| Formula | System | Method | Remark | Result |
|---|---|---|---|---|
| gaseous Sc(OMe) | name: methoxoscandium | ωB97M-V//ωB97X-D3(BJ) | not checked against measurements; spin-contaminated | E(neutral) − E(anion) at the anion's equilibrium geometry 0.60 eV |
| gaseous CoCl(CO)3 | name: tricarbonylchlorocobalt | r2SCAN-D4//ωB97X-D3(BJ) | not checked against measurements | E(neutral) − E(anion) at the anion's equilibrium geometry 2.70 eV |
| gaseous FeCp | name: (cyclopentadienyl)iron | ωB97M-V//ωB97X-D3(BJ) | not checked against measurements | E(neutral) − E(anion) at the anion's equilibrium geometry 0.90 eV |
| gaseous AlCl3(PMe3) | name: trichloro(trimethylphosphine)aluminium | B2GP-PLYP-D3(BJ)//ωB97X-D3(BJ) | not checked against measurements; the ion is at best metastable | negative-ion vertical detachment energy (ion made up of loosely held fragments) 2.82 eV |